Simulation summary

According to DFT-LDA, a (001)-oriented ZrNiSi surface [P4/nmm] (d_slab = 6.3 Å) (remark: doubtful: it includes the strain energy of another functional's geometry) has a surface energy of 1.97 J/m².
At the BEEF-vdW level, bismuth-site cobalt (Co_Bi) in tetragonal zircon BiVO4 [I4_1/amd] (1 out of 8) (remark: doubtful: this method may have relaxed the cell to another structure than the given one) shows a computed widest gap near the Fermi level of 0.669 eV and a computed gap between filled and empty levels of 0.333 eV.
According to r2SCAN meta-GGA, Rb3As2 [C2/c] has a density of states within about 0.4 eV of the Fermi level of 0.851 states/eV per atom.
At the DFT (PBEsol) level, a neutral gold-site vacancy (V_Au) in NiAuCu2Zn4 [R-3m] (cell size N_atoms = 32) shows a density of states within about 0.4 eV of the Fermi level of 0.307 states/eV per atom.
At the r2SCAN meta-GGA level, Ba2Ga6SiGe [Amm2] shows an energy of formation of -0.44 eV per atom.
According to r2SCAN meta-GGA, a (001)-oriented slab of AuBiTe (thickness ≈ 10 Å, indices referred to the ordered cell, Sb substituted for the outermost Bi) has an ionization potential of 4.86 eV.
At the OFR2 level, LaRhPdGa2 [P4/nmm] shows a density of states within about 0.2 eV of the Fermi level of 0.546 states/eV per atom.
At the DFT (PBEsol) level, a sheet of GeO shows an ionization potential of 5.73 eV.
According to HSE06 hybrid DFT, a (010)-oriented ordered Sc2S2.5Se0.5 surface [C2/m] (d_slab = 5.5 Å) has a computed smallest direct gap of 1.514 eV.
According to HISS, BiGaO3 [Pmc2_1] has a computed band gap of 4.20 eV.
According to r2SCAN meta-GGA, YScTaNbO8 [P2] has a density of 6.094 g/cm³, a mean distance to the nearest neighbour of 1.960 Å, a lattice constant a of 4.985 Å, a lattice constant b of 5.658 Å, a lattice constant c of 5.183 Å and a β of the conventional cell of 93.27 °.
According to PET-OMat-S (machine-learned potential), a (100)-oriented La3GeN surface [P4/mbm] (d_slab = 10.5 Å) has a surface energy of 0.55 J/m².